Crystal & Space group & System & Method & Remark & Result \\
\hline
Ag & Fm$\bar{3}$m & vacancy-mediated jump of one Nb solute atom into an adjacent vacant Ag site, jump distance 2.9 Å, fractional displacement (0, 0.5, 0.5) & r2SCAN + a wind-force scattering model & this method missed its lab check; not relaxed in its magnetic state & electron-wind coefficient K, the wind's effective charge times the resistivity (negative if pushed along the electron flow) (current along the jump) -727 μΩ cm \\
CuAl & C2/m & hop of a host Cu atom into an adjacent Cu vacancy, jump distance 2.63 Å, (Δx, Δy, Δz) = (-0.15, 0, -0.47) fractional, start: Cu on 4i, d$_{NN}$(Cu-Al) = 2.38 Å, end: Cu on 4i, d$_{NN}$(Cu-Al) = 2.49 Å, lattice angle β = 125° & r2SCAN + a wind-force scattering model & this method missed its lab check & electron-wind coefficient K, the wind's effective charge times the resistivity (negative if pushed along the electron flow) (current along the jump) -88 μΩ cm \\
Zr$_{2}$Si & I4/mcm & hop of a host Zr atom into an adjacent Zr vacancy, jump distance 3.17 Å, fractional displacement (0.18, 0.18, -0.5) & r2SCAN + a wind-force scattering model & this method missed its lab check; not relaxed in its magnetic state; its sign is often wrong in transition metals & electron-wind coefficient K, the wind's effective charge times the resistivity (negative if pushed along the electron flow) (current along the jump) 414 μΩ cm; electron-wind coefficient K, the wind's effective charge times the resistivity (negative if pushed along the electron flow) (current along c) 261 μΩ cm; electron-wind coefficient K, the wind's effective charge times the resistivity (negative if pushed along the electron flow) (current across c) 775 μΩ cm \\
Nb$_{3}$Al & Pm$\bar{3}$n & hop of a host Nb atom into an adjacent Nb vacancy, jump distance 3.18 Å, fractional displacement (-0.25, 0.5, -0.25) & LAK + a wind-force scattering model & the same calculation in r2SCAN missed its lab check; the lattice has imaginary phonons in one or more functionals; its sign is often wrong in transition metals & electron-wind coefficient K, the wind's effective charge times the resistivity (negative if pushed along the electron flow) (current along the jump) -42 μΩ cm \\
WSi$_{2}$ & I4/mmm & hop of a host W atom into an adjacent W vacancy, jump distance 3.21 Å, fractional displacement (0, -1, 0) & LAK + a wind-force scattering model & the same calculation in r2SCAN missed its lab check; the scattering model may not suit this case; its sign is often wrong in transition metals & electron-wind coefficient K, the wind's effective charge times the resistivity (negative if pushed along the electron flow) (current along the jump) -3022 μΩ cm \\
Au & Fm-3m & jump of one host Au atom into a neighboring Au vacancy, 2.92 Å jump with fractional vector 0, 0.5, 0.5 & r2SCAN + a wind-force scattering model & this method missed its lab check & electron-wind coefficient K, the wind's effective charge times the resistivity (negative if pushed along the electron flow) (current along the jump) -75 μΩ cm \\
W & Im-3m & jump of one solute Al atom into a neighboring W vacancy, 2.74 Å jump with fractional vector 0.5, 0.5, 0.5 & PBEsol + a wind-force scattering model & the same calculation in r2SCAN missed its lab check; the calculated sign isn't robust; its sign is often wrong in transition metals & electron-wind coefficient K, the wind's effective charge times the resistivity (negative if pushed along the electron flow) (current along the jump) 29 μΩ cm \\
CaSi & Cmcm & hop of a host Si atom into an adjacent Si vacancy, jump distance 3.9 Å, fractional displacement (0, 0, -1) & r2SCAN + a wind-force scattering model & this method missed its lab check & electron-wind coefficient K, the wind's effective charge times the resistivity (negative if pushed along the electron flow) (current along the jump) -412 μΩ cm \\
RhSi & Pnma & hop of a host Rh atom into an adjacent Rh vacancy, jump distance 3.09 Å, fractional displacement (0, -1, 0) & RPBE + a wind-force scattering model & the same calculation in r2SCAN missed its lab check; may be far off, as the crystal has few carriers; its sign is often wrong in transition metals & electron-wind coefficient K, the wind's effective charge times the resistivity (negative if pushed along the electron flow) (current along the jump) -120 μΩ cm \\
Nb & Im$\bar{3}$m & vacancy-mediated jump of one Ta solute atom into an adjacent vacant Nb site, jump distance 2.86 Å, fractional displacement (0.5, 0.5, 0.5) & r2SCAN + a wind-force scattering model & this method missed its lab check; its sign is often wrong in transition metals & electron-wind coefficient K, the wind's effective charge times the resistivity (negative if pushed along the electron flow) (current along the jump) 103 μΩ cm \\
Ni$_{2}$Al$_{3}$ & P$\bar{3}$m1 & hop of a host Ni atom into an adjacent Ni vacancy, jump distance 4.01 Å, fractional displacement (1, 1, 0) & RPBE + a wind-force scattering model & the same calculation in r2SCAN missed its lab check; its sign is often wrong in transition metals; the jump passes through an intermediate minimum & electron-wind coefficient K, the wind's effective charge times the resistivity (negative if pushed along the electron flow) (current along the jump) -326 μΩ cm \\
Al$_{3}$Ni & Pnma & hop of a host Al atom into an adjacent Al vacancy, Al(8d) → equivalent site, jump distance 2.72 Å, fractional jump vector (-0.34, 0.11, 0.27) & RPBE + a wind-force scattering model & the same calculation in r2SCAN missed its lab check; its sign is often wrong in transition metals & electron-wind coefficient K, the wind's effective charge times the resistivity (negative if pushed along the electron flow) (current along the jump) -114 μΩ cm \\